Simulation summary

Within r2SCAN meta-GGA, Y2Cu2Sb in P4/mbm is found to have a states at Fermi level with spin-orbit coupling of 0.54 per eV per atom.